Cd₂AsI in I-42d was studied in HSE06, where its calculated band gap equals 1.49 eV.
Within r²SCAN, silicon(IV) oxide (SiO₂) in I-42d is found to have a lowest optical vibration of 144 cm⁻¹ and a width of negative permittivity between 770 and 1250 cm⁻¹ of 146 cm⁻¹.
1T-stannic selenide was studied in a thermal average over PBEsol's bands (fitted to HSE06's), where its electrons' conductivity mass on HSE06's bands equals 0.347 mₑ.
Within r²SCAN, Zn₄GeAs₄ in P1 is found to have a density of 5.49 g/cm³, an energy above competing phases of 41 meV/atom and a cohesive energy of 2.54 eV/atom.
Within HSE06, Ba2ZnF6 in I4/mmm is found to have a calculated band gap of 7.34 eV.
Within r²SCAN, molybdic anhydride (MoO₃) in R3 (temperature: 300) is found to have a lattice thermal conductivity along c at 300 K by the Boltzmann equation in r2SCAN of 4.06 W/(m K).
Hf₃Co in Cmcm was studied in r²SCAN, where its spin polarisation of the current, negative for the minority spin equals 0.00 %, its lowest plasma frequency of any direction equals 1.57 eV, its highest plasma frequency of any direction equals 2.50 eV, its resistivity times mean free path equals 21.1 10⁻¹⁶ Ω m², its resistivity times mean free path, along the best axis equals 16.1 10⁻¹⁶ Ω m² and its resistivity times mean free path, along the worst axis equals 34.0 10⁻¹⁶ Ω m².
Y₃SnB in Pm-3m (NM calculation) was studied in r²SCAN, where its calculated band gap equals 0.00 eV.
Within r²SCAN, the (101) face of Cs₂Cu₂GeSe₄ in Ibam is found to have a surface energy of 0.19 J/m2.
Within r²SCAN, Sc₅CN₄ in I4/m is found to have a root-mean-square Fermi velocity of 4.16 10⁵ m/s, a plasma frequency along a of 2.71 eV, a plasma frequency along b of 2.71 eV and a plasma frequency along c of 4.32 eV.
Within r2SCAN+DMFT at 600 K with a fixed double counting, paramagnetic, from the conductivity under 0.5 eV, Ca₄MnGe in P4/nmm (double counting: fixed, kelvin: 600, wavelength: 555) is found to have a plasma energy of the conductivity under 0.5 eV by DMFT of 3.89 eV.
Within r²SCAN, alpha-ditantalum carbide in P-3m1 is found to have a magnetic moment of 0.00 μB/atom.
Within r2SCAN+rVV10, the (11-20) face of ZnMoN₂ in P6₃mc is found to have a surface energy of 2.82 J/m2.
The (20-1) face of AlWO₄ in C2/m was studied in r2SCAN+U, where its surface energy equals 0.98 J/m2.
ZnSiSb2 in I-42d was studied in HSE06, where its formation energy equals -0.04 eV/atom.
The (01-15) face of CrSi₁₂As₆ in R-3 was studied in r²SCAN, where its work function equals 4.82 eV.
Within Boltzmann equation in the hybrid HSE06, Pt2VO6 in P2/m (temperature: 300) is found to have a mean width of the phonons, as a share of their frequency, in HSE06 at 300 K of 0.8 % and a share of the lattice thermal conductivity that is tunnelling between modes at 300 K by the Boltzmann equation in HSE06 of 1.13 %.
Within r2SCAN+rVV10, the (110) face of BaHgGeSe₄ in Ama2 is found to have an ionization potential of 5.80 eV.
MnFeNi₈ in P4/m was studied in r²SCAN, where its shear modulus equals 91 GPa and its Young's modulus equals 237 GPa.
Within r²SCAN, MnFeCo₄AlSi in P4/mmm is found to have a magnetic moment of 1.25 μB/atom.
Within Boltzmann transport at a constant relaxation time (r2SCAN's bands fitted to HSE06's, with spin-orbit coupling), pyrite-type platinum diarsenide (temperature: 600, bands: hse06, doping: 21) is found to have a Seebeck coefficient with 10²¹ electrons per cm³ at 600 K from the bands alone of -79 μV/K, a conductivity mass with 10²¹ electrons per cm³ at 600 K of 0.46 mₑ, a complexity factor with 10²¹ electrons per cm³ at 600 K of 5.2, a peak power factor with electrons at 600 K for 10 fs of 27.6 μW/(cm K²), a peak power factor with electrons at 600 K for 10 fs along the best axis of 27.6 μW/(cm K²) and a ratio of the best axis's peak power factor with electrons at 600 K to the worst axis's at that doping of 1.0.
Within r²SCAN, Ca5Ga2O3N2 in I4/mmm is found to have a density of 3.90 g/cm³, an energy above competing phases of 13 meV/atom, a cohesive energy of 4.88 eV/atom and a states at Fermi level of 0.07 per eV per atom.
Within r2SCAN+U, scheelite-type SrMoO4 in I41/a is found to have a shear modulus of 36 GPa and a Young's modulus of 92 GPa. As measured, it has a shear modulus of 33 GPa and a Young's modulus of 87 GPa.
Within Boltzmann equation in the hybrid HSE06, MgBeS₂ in P4₁2₁2 is found to have a share of the lattice thermal conductivity that is tunnelling between modes at 300 K by the Boltzmann equation in HSE06 of 1.57 %, a ratio of the best direction's lattice thermal conductivity to the worst's at 300 K by the Boltzmann equation in HSE06 of 1.48, a lattice thermal conductivity in HSE06 at 300 K in the worst direction of 11.4 W/(m K), a mean width of the phonons, as a share of their frequency, at 300 K by the Boltzmann equation in HSE06 of 0.97 % and a mean lattice thermal conductivity at 300 K by the Boltzmann equation in HSE06 of 13.21 W/(m K).